First-principles data

Formula, System, Method, Remark, "Saddle-point energy relative to the initial site, ZPE not included [eV]"
Cl out-diffusion at Al-terminated Al3Ta(110), "θ = 1.4 Cl atoms nm⁻², segregation from the preferred site 2.15–5 Å deep to the preferred surface site", RPBE on rescaled rev-vdW-DF2 geometries, "not checked against measurements; metastable, as a structure with a displaced host atom lies over 1 eV lower; the saddle leads to a state with a displaced host atom; not the effective barrier, as the route passes a lower minimum that would trap the atom", 0.11
outward diffusion of S at the Al-terminated Al3Ti(110) surface, "1.4 S atoms/nm², from its most stable site 2.15 to 5 Å deep to that on the surface", r2SCAN+rVV10 on rescaled rev-vdW-DF2 geometries, "not checked against measurements; metastable, as a structure with a displaced host atom lies over 1 eV lower; the saddle leads to a state with a displaced host atom; not the effective barrier, as the route passes a lower minimum that would trap the atom", 1.05
inward boron diffusion at RuAl(100) (Al-terminated), "1.4 B atoms per nm², from the lowest-energy adsorption site to the lowest-energy subsurface site at depth ≤ 2.15 Å", RPBE on rescaled rev-vdW-DF2 geometries, "not checked against measurements; not the effective barrier, as the route passes a lower minimum that would trap the atom", 0.65
outward hopping of atomic N at the Mo(100) facet, "initial state: most stable site 2.15–4.3 Å deep, final state: most stable subsurface site down to 2.15 Å, moving atom: the most weakly adsorbed of 8 N per cell (10.1 nm⁻²), others remain adsorbed", RPBE on rescaled rev-vdW-DF2 geometries, "not checked against measurements; not the effective barrier, as the route passes a lower minimum that would trap the atom", 1.11
inward F diffusion at Rh(100), "initial state: most stable subsurface site down to 2.15 Å, final state: most stable site 2.15–4.3 Å deep, moving atom: the most weakly adsorbed of 6 F per cell (10.4 nm⁻²), others remain adsorbed", RPBE on rescaled rev-vdW-DF2 geometries, "not checked against measurements; metastable, as a structure with another adatom moved lies lower; the saddle leads to a state with a displaced host atom; the saddle leads to a state with another adatom moved; not the effective barrier, as the route passes a lower minimum that would trap the atom", 2.40
diffusion of subsurface F toward the Si-terminated C54-TiSi2(111) surface, "axes a < b < c, the most weakly bound atom of an adsorbed layer of 4.4 F atoms/nm² (3 per cell), with the others left on the surface, from its most stable site up to 2.15 Å deep to that on the surface", r2SCAN+rVV10 on rescaled rev-vdW-DF2 geometries, "not checked against measurements; the clean surface is partly reconstructed; a lower route may have been missed; the saddle leads to a state with another adatom moved; not the effective barrier, as the route passes a lower minimum that would trap the atom", 0.05
inward O diffusion at Ir(111), "initial state: most stable subsurface site down to 2.15 Å, final state: most stable site 2.15–4.3 Å deep, moving atom: the most weakly adsorbed of 9 O per cell (15.5 nm⁻²), others remain adsorbed", rev-vdW-DF2, "not checked against measurements; metastable, as a structure with a displaced host atom lies lower; a lower route may have been missed; the saddle leads to a state with a displaced host atom; not the effective barrier, as the route passes a lower minimum that would trap the atom", 3.21
inward sulfur diffusion at ZrSi2(021) (Si-terminated), "axes c < a < b, 1.6 S atoms/nm², from its most stable site up to 2.58 Å deep to that 2.58 to 5.16 Å deep", BEEF-vdW on rescaled rev-vdW-DF2 geometries, "not checked against measurements; metastable, as a structure with a displaced host atom lies over 1 eV lower; a lower route may have been missed; the saddle leads to a state with a displaced host atom; not the effective barrier, as the route passes a lower minimum that would trap the atom", 1.85
outward diffusive transport of O at the mixed Co–Si termination of CoSi2(110), "initial state: most stable site 2.15–4.3 Å deep, final state: most stable subsurface site down to 2.15 Å, moving atom: the most weakly adsorbed of 4 O per cell (4.9 nm⁻²), others remain adsorbed", RPBE on rescaled rev-vdW-DF2 geometries, "not checked against measurements; not the effective barrier, as the route passes a lower minimum that would trap the atom", 0.57
outward hopping of atomic O at the Ru(10-10) facet, "initial state: most stable site 2.15–4.3 Å deep, final state: most stable subsurface site down to 2.15 Å, moving atom: the most weakly adsorbed of 7 O per cell (10.1 nm⁻²), others remain adsorbed", rev-vdW-DF2, "not checked against measurements; metastable, as a structure with another adatom moved lies lower; the saddle leads to a state with another adatom moved; not the effective barrier, as the route passes a lower minimum that would trap the atom", 1.38
outward diffusion of F at the Mo/Si-terminated tetragonal MoSi2(110) surface, "the most weakly bound atom of an adsorbed layer of 5.6 F atoms/nm² (3 per cell), with the others left on the surface, from its most stable site 2.15 to 4.3 Å deep to that on the surface", rev-vdW-DF2, "not checked against measurements; run without spin, though it may be magnetic; metastable, as a structure with a displaced host atom lies over 1 eV lower; a lower route may have been missed; the saddle leads to a state with a displaced host atom; not the effective barrier, as the route passes a lower minimum that would trap the atom", 0.11
N out-diffusion at Si-terminated PtSi(011), "axes b < a < c, 1.3 N atoms/nm², from its most stable site up to 2.37 Å deep to that on the surface", RPBE on rescaled rev-vdW-DF2 geometries, "not checked against measurements; a whole plane shifted sideways, so it may depend on the slab's size; the saddle leads to a state with a displaced host atom; not the effective barrier, as the route passes a lower minimum that would trap the atom", 1.35
inward diffusion of B at the Sc-terminated ScSi(010) surface, "axes c < a < b, 1.7 B atoms/nm², from its most stable site up to 2.15 Å deep to that 2.15 to 4.3 Å deep", r2SCAN+rVV10 on rescaled rev-vdW-DF2 geometries, "not checked against measurements; run without spin, though it may be magnetic; metastable, as a structure with a displaced host atom lies over 1 eV lower; the saddle leads to a state with a displaced host atom; not the effective barrier, as the route passes a lower minimum that would trap the atom", 0.79
outward hopping of atomic O at the Pd(111) facet, "9 O* per cell, areal density 15.1 nm⁻², weakest-binding O emerging from its minimum-energy site ≤ 2.15 Å deep to its minimum-energy surface site, other O* staying adsorbed", rev-vdW-DF2, "not checked against measurements; a host atom moved far off its site; metastable, as a structure with a displaced host atom lies over 1 eV lower; the highest saddle may be that of a move along the surface; the saddle leads to a state with a displaced host atom; not the effective barrier, as the route passes a lower minimum that would trap the atom", 1.50